crystal	space group	theory	remark	computed E_gap [eV]
PrAuO2	R-3m	HSE	4f levels left out	3.66